Compound, Space group, Theory, Remark, Result
LiC (lithium carbide), P6₃/mmc, GGA-PBEsol, -, average electron speed at the Fermi level 4.543 10⁵ m/s; relative energy E_rel (reference: Immm structure) 2073 meV per atom
intermetallic Ni₃Fe, I4/mmm, GGA-PBEsol, doubtful, average electron speed at the Fermi level 2.404 10⁵ m/s
AuCu3-type LaPd₃, -, r²SCAN, -, average electron speed at the Fermi level 7.803 10⁵ m/s
tantalum(III) nitride, P6₃/mmc, GGA-PBE, doubtful, average electron speed at the Fermi level 4.949 10⁵ m/s